crystal & space group & system & theory & remark & result \\
\hline
Hf3O & R-3c & - & PBEsol & - & calculated band-gap energy 0.00 eV \\
SnSi2Ge3 & Cc & neutral Sn self-interstitial (Sn_i), calculated in a cell of 36 atoms & r2SCAN & - & maximum host-atom displacement Δr_max 2.502 Å \\
RhNi3Ge4 & Pm & neutral Rh vacancy, 32-atom cell & r2SCAN & - & average nearest-neighbor outward relaxation at the defect site -0.060 Å; maximum host-atom displacement Δr_max 0.235 Å \\
TiMoC & I41md & W substituting for Mo, 1 in 10 & HSE06 & - & near-Fermi-level density of states (DOS, window half-width ≈ 0.4 eV) 0.463 states/eV per atom \\
TaIr2 & Cmmm & (010) surface, 6.0 Å film & r2SCAN & - & near-Fermi-level density of states (DOS, window half-width ≈ 0.2 eV) 0.987 states/eV per atom \\
Mg4Si4SeO11 & P1 & intermediate pair configuration & r2SCAN & - & pair association energy (negative favors association) -4.095 eV \\
NaBeSb & P63/mmc & Si substitutional on Sb (Si_Sb), substitution level 1/8 & HSE06 & - & calculated maximum gap around the Fermi energy 1.296 eV; calculated highest occupied to lowest unoccupied eigenvalue gap 0.000 eV \\
ZrPd2Au & I4/mmm & - & EAM (force field) & - & frequency of the lowest Γ-point optical mode (negative values denote imaginary frequencies) 92.86 1/cm \\
GaAl4As2Sb3 & I-4m2 & (100) surface, t_film = 8.4 Å & LDA & - & E_vac − E_VBM 5.03 eV \\
Mg3IrCu2 & P-3m1 & (10-10) surface, t_film = 7.6 Å & TM & doubtful & near-Fermi-level density of states (DOS, window half-width ≈ 0.2 eV) 0.350 states/eV per atom \\
Co4Si3Ge & Cm & - & LDA & doubtful: it includes the strain energy of another functional's geometry & formation energy -0.54 eV atom⁻¹ \\
GaGeSb & R-3m & neutral H in an interstitial position (H_i), 24-atom host supercell, chemical potentials taken from the elemental phases & r2SCAN+SOC & doubtful: it includes the strain energy of another functional's geometry & formation enthalpy 1.21 eV \\
Ta5Mo4 & P-3m1 & - & r2SCAN & - & near-Fermi-level density of states (DOS, window half-width ≈ 0.4 eV) 0.786 states/eV per atom \\
K2B2ZrO6 & R-3m & Ca substitutional on K (Ca_K), substitution level 1/8 & PBEsol & doubtful & substitution energy E_sub 0.54 eV \\
Ba2Si & Pnma & (010) surface, t_film = 10.5 Å & HSEsol & - & E_vac − E_CBM 1.84 eV \\
InAlPSb & Pmc21 & neutral antisite Sb on the In sublattice (Sb_In), calculated in a cell of 32 atoms & HSE06 & - & calculated maximum gap around the Fermi energy 0.791 eV; calculated highest occupied to lowest unoccupied eigenvalue gap 0.791 eV \\
Cs2SrZn2S4 & C2/m & (010) surface, t_film = 6.1 Å & PET-OMat-S (machine-learned potential) & - & surface energy σ 0.44 J/m² \\
AgCu2BiF8 & I-4 & neutral Cu monovacancy (V_Cu) (site 1 of 2), calculated in a cell of 24 atoms & HSEsol & doubtful & calculated maximum gap around the Fermi energy 2.342 eV \\
AgInSn & F-43m & (110) surface, 9.3 Å film & r2SCAN & - & near-Fermi-level density of states (DOS, window half-width ≈ 0.2 eV) 0.322 states/eV per atom \\
Ti3Sn & Pm-3m & Cu substitutional on Sn (Cu_Sn), substitution level 1/8 & r2SCAN & - & lattice parameter a 4.129 Å; doped-site bond distance d_avg, averaged over the 12 nearest neighbours 2.863 Å; change in average atomic volume -1.846 % \\
Ti5Si3N & P63/mcm & neutral Ti monovacancy (V_Ti) (17-fold site), calculated in a cell of 36 atoms & r2SCAN+D3(BJ)-ATM & - & near-Fermi-level density of states (DOS, window half-width ≈ 0.4 eV) 0.533 states/eV per atom \\
TlPO3 & P21/c & (001) surface, 18.1 Å film & HSE06 & - & E_vac − E_CBM 2.23 eV \\
HfSnS3Se & P-1 & P substituting for Se, 1 in 4 & r2SCAN+D3(BJ) & - & substitution energy E_sub 2.39 eV \\
Ti2W5 & R-3m & Ta substituting for W (next to 6 Ti and 8 W), 5% Ta & r2SCAN & - & near-Fermi-level density of states (DOS, window half-width ≈ 0.4 eV) 0.840 states/eV per atom \\